Computed values

[r2SCAN meta-GGA] ordered Ta0.5Nb0.5P (P-6m2, No. 187): min. optical phonon freq. at Γ (imag. as negative) = 186.8 cm⁻¹
[DFT (PBEsol)] VHfCSi (P4/mmm, No. 123): min. optical phonon freq. at Γ (imag. as negative) = -238.3 cm⁻¹